DFT results

* galena (PbS), +2.4% uniaxial strain along [001]: revPBE (remark: doubtful: the differences between the cells may be largely numerical noise or rounding) lowest optical phonon frequency at Γ (imaginary shown as negative) -34.89 cm-1
* MnCo in P4/mmm, -3% biaxial strain in the (110) plane: PBEsol calculated band-gap energy 0.0 eV
* GaAlN2 in C2/m: r²SCAN a 10.51 angstrom, unit-cell parameter b 3.300 angstrom, lattice constant c 5.718 angstrom, calculated density 4.960 g/cm³, ⟨dNN⟩ 1.901 angstrom, lattice parameter β (conventional cell) 122.6 degrees
* HgCdSe2 in P3m1: PBE C44 11.66 GPa, isotropic Poisson ratio (VRH) 0.358, aggregate compressional wave velocity VP 3.113 km s⁻¹, aggregate shear-wave velocity VS 1.463 km s⁻¹, θD from the mean sound velocity 156.8 K
* Sr2Hg3Mn7O14 in C2/m: r²SCAN net magnetic moment μ 1.0 μB per atom
* GeSc2Te4 in I-4m2: SevenNet-0 (machine-learned potential) incompressibility 39 GPa
* AlWCN in P3m1: PBEsol a 3.100 angstrom, lattice constant c 5.646 angstrom, calculated density 8.367 g/cm³, ⟨dNN⟩ 1.956 angstrom
* CsRbSr2I6 in P4/mmm, at 4 GPa: PBEsol a 5.969 angstrom, lattice constant c 11.94 angstrom, calculated density 4.510 g/cm³, ⟨dNN⟩ 3.229 angstrom, shortest Cs–neighbor distance in the first coordination shell 4.221 angstrom, first-shell Cs bond distance (max.) 4.253 angstrom
* Cd3SnTe4 in I4/mmm: PET-OMAD-S (machine-learned potential) average volume per atom 28 Å^3/atom
* HfTe2, nanosheet: MACE-MPA-0 (machine-learned potential) lowest optical phonon frequency at Γ (imaginary shown as negative) 96.11 cm-1
* InAuO in Cmme: MACE-MPA-0 (machine-learned potential) average volume per atom 22 Å^3/atom
* Ge3Si in C2/m, -1.6% biaxial strain in the (100) plane: PBE calculated band-gap energy 0.2 eV
* PdNiGe2 in Pmn21: PBE DOS within ~0.2 eV of EF 0.272 states/eV per atom
* Co3Fe2Ni in Pmm2: MEAM (force field) VRH shear modulus G 68.44 GPa, Hill Young's modulus EH 184.4 GPa
* CaCr3O7 in Pmmn: PBE+U largest atomic spin magnetic moment 2.300 Bohr magnetons
* Ge4S5Se3 in P3m1: PBE+D3(BJ) DOS within ~0.4 eV of EF 0.182 states/eV per atom
* Mn2Fe2CoNi3 in P4mm: PET-OMat-S (machine-learned potential) VRH shear modulus G 84.76 GPa, Hill Young's modulus EH 205.4 GPa, C11 248.6 GPa, C12 -22.53 GPa, C13 106.7 GPa, C33 243.4 GPa
* Cs2RuCl6 in Fm-3m, -0.75% uniaxial strain along [001]: PBEsol average volume per atom 28 Å^3/atom
* Al2AsSb in P-4m2, +1% uniaxial strain along [110]: PBE strain-induced change in total energy 0.545 meV per atom, axial stress under uniaxial loading (tensile positive) 0.655 GPa
* K3Sb in P63/mmc: r²SCAN calculated band-gap energy 0.8 eV; vs observed: band gap = 1.1 eV (hexagonal, Na3As type, n-type)
* Cr2Se3O9 in P6_3/m: r²SCAN calculated lowest unoccupied minus highest occupied band energy on the Brillouin-zone sampling grid (can exceed the band gap, 0 if smaller than 0.1 eV) 2.66 eV
* EuCdZnP2 in P3m1: PBEsol a 4.158 angstrom, lattice constant c 6.851 angstrom, calculated density 6.340 g/cm³, ⟨dNN⟩ 2.603 angstrom, shortest Zn–neighbor distance in the first coordination shell 2.500 angstrom, first-shell Zn bond distance (max.) 2.729 angstrom
* Ti4Si3Ge in P2/m, +2.4% biaxial strain in the (001) plane, other dimensions held: PET-OMat-S (machine-learned potential) strain-induced change in total energy 13.43 meV per atom, mean biaxial stress (tension positive) 5.590 GPa
* Cd4S3Se in Cm, at 4 GPa: Stillinger-Weber (force field) average volume per atom 24 Å^3/atom